First-principles data

[r2SCAN] InNi₂Sc₈ (space group C2/m, No. 12): nickel site moment = 0.08 μB, indium site moment = -0.04 μB